Simulation summary

rhombohedral FeNi4Pt2 (space group R-3m, no. 166); EAM (force field); bulk modulus 181 GPa
trigonal Cd2HgS2Se (space group P3m1, no. 156); PET-OMat-S (machine-learned potential); bulk modulus 49 GPa